r2SCAN + T-matrix and Boltzmann transport run on 3C-SiC (F-43m), Nb on C's site, charge +1, Nb relaxed off the site, no free-carrier scattering, 1e20 defects/cm³ (remark: this method missed its lab check on dopants that give free carriers) finished: average inverse relaxation time for phonon-defect scattering at 2 THz (mass term only) = 0.66 ns⁻¹, average inverse relaxation time for phonon-defect scattering at 3 THz (mass term only) = 4.8 ns⁻¹, average inverse relaxation time for phonon-defect scattering at 4 THz (mass term only) = 28 ns⁻¹, average inverse relaxation time for phonon-defect scattering at 6 THz (mass term only) = 350 ns⁻¹, average inverse relaxation time for phonon-defect scattering at 8 THz (mass term only) = 98 ns⁻¹, average inverse relaxation time for phonon-defect scattering at 12 THz (mass term only) = 68 ns⁻¹